DFT results

Formula, Space group, System, Theory, Magnetic moment within the atomic spheres of the uppermost Gd atoms [μB]
Bi1 Gd1 O4, C2/c, "(010) slab, top layer 2 O, then Gd", r2SCAN, 6.84